Simulation summary

| Crystal | Case | Functional | Remark | Mean tilt angle θ of the tails relative to the surface normal [deg] |
|---|---|---|---|---|
| clean monoclinic ZrO2(-111) | ordered monolayer of the thiol C10H5F17S (R-SH → RS* + H*, R = 1H,1H,2H,2H-perfluorodecyl, H* on a surface anion), Γ = 3.38 molecules nm⁻², 3/cell | rev-vdW-DF2 | this kind of calculation missed its lab check; such tilts were far too large; protons moved, so the layer isn't quite the equation's product | 34 |
| pristine Cu2O(111) | ordered monolayer of the phosphonic acid C7H9O3P (R-PO(OH)2 → RPO3H* + H*, R = benzyl, H* on a surface anion), Γ = 4.84 molecules nm⁻², 3/cell | rev-vdW-DF2 | this kind of calculation missed its lab check; such tilts were far too large; a non-stoichiometric surface may be more stable; not every molecule is bonded to the surface; protons moved, so the layer isn't quite the equation's product; includes a rearrangement of the surface | 26 |
| clean Cu(100) | ordered monolayer of the amine C18H39N (R-NH2 → RNH2*, R = octadecyl), Γ = 4.51 molecules nm⁻², 2/cell | rev-vdW-DF2 | this kind of calculation missed its lab check; such tilts were far too large | 38 |
| clean Ta(110) | ordered monolayer of the phosphonic acid C6H7O3P (R-PO(OH)2 → RPO3H* + ½ H2, R = phenyl), Γ = 5.21 molecules nm⁻², 2/cell | rev-vdW-DF2 | this kind of calculation missed its lab check; such tilts were far too large; a proton has passed between the heads, so the equation gives their average form | 11.5 |
| clean Mo(110) | ordered monolayer of the phosphonic acid C8H19O3P (R-PO(OH)2 → RPO3H* + ½ H2, R = octyl), Γ = 4.09 molecules nm⁻², 2/cell | rev-vdW-DF2 | this kind of calculation missed its lab check; such tilts were far too large | 42.5 |
| α-quartz SiO2(0001) with 9.7 geminal silanols per nm² | ordered monolayer of the silanetriol C6H7F9O3Si (O-H* + R-Si(OH)3 → O-Si(OH)2R* + H2O, R = 1H,1H,2H,2H-perfluorohexyl), 3.25 molecules per nm², 2 per cell | rev-vdW-DF2 | this kind of calculation missed its lab check; such tilts were far too large; the silanes aren't cross-linked | 6.5 |
| Si(111), with one H on each top Si atom | ordered monolayer of the alkene C10H20 (Si-H* + R-CH=CH2 → Si-CH2CH2R*, R = octyl), 3.13 molecules per nm², 2 per cell | rev-vdW-DF2 | this kind of calculation missed its lab check; such tilts were far too large | 56 |
| clean anatase TiO2(101) surface | ordered monolayer of the phosphonic acid C11H25O3P (R-PO(OH)2 → RPO3H* + H*, R = undecyl, H* on a surface anion), Γ = 5.17 molecules nm⁻², 2/cell | rev-vdW-DF2 | this kind of calculation missed its lab check; such tilts were far too large; protons moved, so the layer isn't quite the equation's product | 24 |
| bare W(110) | ordered monolayer of the phosphonic acid C18H39O3P (R-PO(OH)2 → RPO3* + H2, R = octadecyl), 4.04 molecules per nm², 2 per cell | rev-vdW-DF2 | this kind of calculation missed its lab check; such tilts were far too large | 46 |
| clean monoclinic HfO2(-111) | ordered monolayer of the carboxylic acid C11H5F17O2 (R-COOH → RCOO* + H*, R = 1H,1H,2H,2H-perfluorodecyl, H* on a surface anion), Γ = 3.44 molecules nm⁻², 3/cell | rev-vdW-DF2 | this kind of calculation missed its lab check; such tilts were far too large | 35 |
| β-Si3N4(0001) surface with 6.0 OH/nm² and 6.0 NH/nm² | ordered monolayer of the silanetriol C6H8O3Si (O-H* + R-Si(OH)3 → O-Si(OH)2R* + H2O, R = phenyl), Γ = 4 molecules nm⁻², 2/cell | rev-vdW-DF2 | this kind of calculation missed its lab check; such tilts were far too large; the silanes aren't cross-linked | 27 |
| clean Ru(0001) | ordered monolayer of the phosphonic acid C6H7O3P (R-PO(OH)2 → RPO3* + H2, R = phenyl), Γ = 3.97 molecules nm⁻², 2/cell | rev-vdW-DF2 | this kind of calculation missed its lab check; such tilts were far too large | 2 |